compound, space group, system, functional, remark, top optical phonon [cm⁻¹]
BiSbTe3, -, freestanding sheet, MACE-MPA-0 (machine-learned potential), without LO-TO splitting, 171
InBSb2, No. 8, -, MACE-MPA-0 (machine-learned potential), without LO-TO splitting, 481